First-principles data

## Sb$_{2}$SeCl [No. 166], temperature: 900, doping: 20
scattering in proportion to the density of states in r2SCAN with spin-orbit coupling results
Seebeck coefficient with 10²⁰ electrons per cm³ at 900 K, with scattering in proportion to the density of states: -63 μV/K
Seebeck coefficient with 10²⁰ holes per cm³ at 900 K, with scattering in proportion to the density of states: -83 μV/K

## NaGeAs [R3m], temperature: 900, doping: 20
scattering in proportion to the density of states in r2SCAN with spin-orbit coupling results
Seebeck coefficient with 10²⁰ electrons per cm³ at 900 K, with scattering in proportion to the density of states: -194 μV/K
Seebeck coefficient with 10²⁰ holes per cm³ at 900 K, with scattering in proportion to the density of states: 225 μV/K